Simulation summary

Q: What does optPBE-vdW give for a neutral missing indium atom (V_In) in monoclinic As2 Ga3 In1 Sb2 in C2 (simulation box of 32 atoms)?
A: The calculated HOMO-LUMO energy gap ΔEHL is 0.000 eV.

Q: What does LC-ωPBE give for V substituting for W in WN2 in Fd-3m (25% V)?
A: The calculated HOMO-LUMO energy gap ΔEHL is 0.000 eV.